HSE06 predicts that LaSc2Al3 (P4/mmm, No. 123) has a lowest Γ-point phonon frequency excluding acoustic modes (imaginary reported as negative) of 98.60 cm-1.
r²SCAN gives CaLa2Ga3 (P4/mmm, No. 123) a heat of formation of -0.57 eV/atom.
r2SCAN0+SOC predicts that ordered In0.5Ga0.5S0.25Se0.75 (R3m, No. 160) has a calculated bandgap of 2.15 eV.
HSE06 predicts that LaZnGa2 (P4/mmm, No. 123) has a bulk modulus of 60 GPa.
r²SCAN gives Be2SnGeP2As2 (C2) (remark: without LO-TO splitting) a highest optical phonon frequency at Γ of 566 cm-1.
PET-MAD-S 1.6+D3(BJ) (machine-learned potential) gives CsH2As (C2) an atomic volume of 22.9 Å³ per atom.
MACE-MPA-0+D3(BJ) (machine-learned potential) predicts that Mg2BrI3 (Pm) (+1.5% uniaxial strain along [010]) (remark: without LO-TO splitting) has a highest optical phonon frequency at Γ of 272 cm-1.
As measured, unstrained In2O3 (Ia-3) has a band gap of 2.62 eV (single crystal, indirect forbidden transition, optical absorption). PBE0 gives indium oxide (C2/m, No. 12) (uniaxial strain ε = -1.5% along [100]) a calculated bandgap of 2.85 eV.
r²SCAN gives Cr4Mg (I4/m, No. 87) a lowest Γ-point phonon frequency excluding acoustic modes (imaginary reported as negative) of 178.1 cm-1.
revTPSS gives TiNbMo2 (Pm, No. 6) an electronic density of states near the Fermi level (within about 0.2 eV) of 1.043 states/eV per atom and an average band velocity magnitude at EF of 3.991 10⁵ m/s.
SOGGA gives W2RhAg (I4/mmm, No. 139) an atomic volume of 15.0 Å³ per atom.
RPA@r2SCAN gives Y2Rh (Fm-3m, No. 225) (remark: doubtful: it includes the strain energy of another functional's geometry) a heat of formation of -0.51 eV/atom.
LDA predicts that RuRhAl2 (P4/mmm, No. 123) has an atomic volume of 12.9 Å³ per atom.
HSE12 gives CaZnGe (F-43m, No. 216) a calculated bandgap of 0.00 eV.
Experiment gives YN (fcc, Fm-3m) a formation enthalpy of -71.5 kcal/mol (298 K). optB88-vdW gives yttrium nitride (P63/mmc, No. 194) a heat of formation of -1.89 eV/atom.
r2SCAN+D3(BJ) gives As4Se5 (P21/m, No. 11) an atomic volume of 27.9 Å³ per atom.